First-principles data

Task: estimate the BEEF-vdW on rescaled rev-vdW-DF2 geometries result for Pd in place of one Co atom 1.9 Å below the ferromagnetic Co(0001) surface (remark: the same calculation in rev-vdW-DF2 missed its lab check on pure metals).
Answer: formation energy of substitutional Pd on the Co site, referenced to solid Pd and ferromagnetic solid Co 0.55 eV and impurity segregation energy, E(this site) − E(same site type 4.0 Å deep) 0.13 eV